Simulation summary

Wadsley–Roth Nb9O21(PO4) (I-4, tetragonal) by r²SCAN → electronic dielectric constant 4.99, lowest optic-mode frequency ω_opt,min -150 1/cm, maximum phonon frequency ω_max at Γ (with NAC) 1111 1/cm, largest principal refractive index 2.25, maximum principal value of the niobium Born effective charge tensor 11.02 e
LiVO3 (C2/m, monoclinic) by r²SCAN → electronic dielectric constant 4.29
NaSbTe2 (R-3m, rhombohedral) by r²SCAN → electronic dielectric constant 14.18
BaTiSi3O9 (P-6c2) by r²SCAN → electronic dielectric constant 3.13, frequency of the softest optical mode at the Brillouin-zone center 69 1/cm, maximum phonon frequency ω_max at Γ (with NAC) 1135 1/cm, average frequency of the IR-active modes 145 1/cm
Na2ZnTiO4 (P2/c, monoclinic) by r²SCAN → electronic dielectric constant 4.05, frequency of the softest optical mode at the Brillouin-zone center 101 1/cm, maximum phonon frequency ω_max at Γ (with NAC) 678 1/cm, lowest IR-active phonon frequency 101 1/cm, birefringence in the static limit 5.62
Ga2Se2S (Imm2) by r²SCAN → electronic dielectric constant 6.44
PbMgF6 (R-3, rhombohedral) by r²SCAN → electronic dielectric constant 2.36
K2CrO4 (Pnma) by r²SCAN → electronic dielectric constant 2.70, lowest optic-mode frequency ω_opt,min 24 1/cm, maximum phonon frequency ω_max at Γ (with NAC) 992 1/cm, frequency of K vibrating in phase with its periodic images 129 1/cm
ScAlO3 (R3c, rhombohedral) by r²SCAN → electronic dielectric constant 3.90, frequency of the softest optical mode at the Brillouin-zone center 242 1/cm, maximum phonon frequency ω_max at Γ (with NAC) 803 1/cm, average frequency of the IR-active modes 352 1/cm
MgF2 (Pbcn, orthorhombic) by r²SCAN → electronic dielectric constant 1.97, lowest optic-mode frequency ω_opt,min 149 1/cm, maximum phonon frequency ω_max at Γ (with NAC) 625 1/cm, reciprocal effective permittivity for polarons (1/ε∞ − 1/ε0) 0.324; vs measured: MgF2 (rutile, P42/mnm): electronic permittivity 1.9
AgSb5S8 (P-1) by r²SCAN → electronic dielectric constant 10.99
GaTeCl (Pnnm, orthorhombic) by r²SCAN → electronic dielectric constant 5.59
fergusonite LuNbO4 by HSE → electronic dielectric constant 4.31, frequency of the softest optical mode at the Brillouin-zone center 111 1/cm, maximum phonon frequency ω_max at Γ (with NAC) 862 1/cm
CsLuMo2O8 (P-3m1, trigonal) by r²SCAN → electronic dielectric constant 2.83, frequency of the softest optical mode at the Brillouin-zone center 34 1/cm, maximum phonon frequency ω_max at Γ (with NAC) 975 1/cm
Cs2AlBS4 (Fddd, orthorhombic) by r²SCAN → electronic dielectric constant 3.51
Zr7TiO16 (P1, triclinic) by r²SCAN → electronic dielectric constant 5.18, frequency of the softest optical mode at the Brillouin-zone center 106 1/cm, maximum phonon frequency ω_max at Γ (with NAC) 805 1/cm, average frequency of the IR-active modes 188 1/cm
PbLaO2Cl (I4mm, tetragonal) by r²SCAN → electronic dielectric constant 4.33, frequency of the softest optical mode at the Brillouin-zone center 84 1/cm, maximum phonon frequency ω_max at Γ (with NAC) 512 1/cm, average frequency of the IR-active modes 124 1/cm
KBeNbO4 (Pna2_1, orthorhombic) by r²SCAN → electronic dielectric constant 2.89, frequency of the softest optical mode at the Brillouin-zone center -51 1/cm, maximum phonon frequency ω_max at Γ (with NAC) 1010 1/cm
KTaB2O6 (Pmc2_1, orthorhombic) by GGA-PBEsol → electronic dielectric constant 3.33, frequency of the softest optical mode at the Brillouin-zone center -15 1/cm, maximum phonon frequency ω_max at Γ (with NAC) 1505 1/cm, maximum principal value of the tantalum Born effective charge tensor 9.57 e, largest principal refractive index 1.86
NaBF4 (I-42m, tetragonal) by r²SCAN → electronic dielectric constant 1.76, frequency of the softest optical mode at the Brillouin-zone center 119 1/cm, maximum phonon frequency ω_max at Γ (with NAC) 1156 1/cm, average frequency of the IR-active modes 167 1/cm
TlCuHfS3 (Cmcm, orthorhombic) by r²SCAN → electronic dielectric constant 9.01
HgV2O6 (C2/m) by r²SCAN → electronic dielectric constant 5.72
CdSiP2 (Pna2_1, orthorhombic) by r²SCAN → electronic dielectric constant 9.49
BaTiO3 (I-43m, cubic) by r²SCAN → electronic dielectric constant 5.39, frequency of the softest optical mode at the Brillouin-zone center 104 1/cm, maximum phonon frequency ω_max at Γ (with NAC) 748 1/cm, average frequency of the IR-active modes 200 1/cm; vs measured: BaTiO3 (P4mm): electronic permittivity 5.76 (square of refractive index)
HfZrO4 (P-4m2) by r²SCAN → electronic dielectric constant 4.90, frequency of the softest optical mode at the Brillouin-zone center 78 1/cm, maximum phonon frequency ω_max at Γ (with NAC) 735 1/cm, average frequency of the IR-active modes 85 1/cm
NaBeP (P4/nmm) by r²SCAN → electronic dielectric constant 6.66, frequency of the softest optical mode at the Brillouin-zone center 161 1/cm, maximum phonon frequency ω_max at Γ (with NAC) 607 1/cm, reciprocal effective permittivity for polarons (1/ε∞ − 1/ε0) 0.0661
LiSm3SiS7 (P6_3, hexagonal) by r²SCAN → electronic dielectric constant 6.49
SiO(SO4) (C2/c) by r²SCAN → electronic dielectric constant 2.85
NaNO2 (Imm2) by r²SCAN → electronic dielectric constant 2.19, frequency of the softest optical mode at the Brillouin-zone center 139 1/cm, maximum phonon frequency ω_max at Γ (with NAC) 1385 1/cm, average frequency of the IR-active modes 199 1/cm
K2Th2P3F (R-3m, rhombohedral) by r²SCAN → electronic dielectric constant 7.56, frequency of the softest optical mode at the Brillouin-zone center 52 1/cm, maximum phonon frequency ω_max at Γ (with NAC) 310 1/cm, lowest IR-active phonon frequency 101 1/cm, birefringence in the static limit 1.71
HfTiO4 (P2/c, monoclinic) by r²SCAN → electronic dielectric constant 5.39, frequency of the softest optical mode at the Brillouin-zone center 96 1/cm, maximum phonon frequency ω_max at Γ (with NAC) 817 1/cm
BiCl3 (Pnma, orthorhombic) by r²SCAN → electronic dielectric constant 4.68